Calculated properties

Calculations on 29 nm of Si with 3×10¹⁹ cm⁻³ P on 2×10¹⁷ cm⁻³ B, after 0.014 s at 1250 °C with 2 times the interstitials with VASP (r²SCAN) with the Fermi model yield a resistance per square of 833 Ω/sq and an active dopant concentration at the surface of 2.96 10¹⁹ cm⁻³.